First-principles data

With DD-PBE0, we obtain for the O-site F dopant in a-In₂O₃ (O site, d(O–In) = 2.06, 2.13, 2.21, 2.44 Å in the pristine structure) (remark: a learned potential made the glass; not checked against measurements; one site in one model; the ion has left its site, so it's more like an interstitial near a neutral vacancy; includes a lasting rearrangement of the glass) an E_c − ε(+/-) of -1.08 eV.

With DD-PBE0, we obtain for V_O defect in amorphous InGaZnO₄ (168-atom supercell, sample 5) (remark: a learned potential made the glass; not checked against measurements; corrected for the glass's own relaxation) a trap depth below E_C of the (+2/0) level, with the energetically preferred site taken for each charge of 0.22 eV.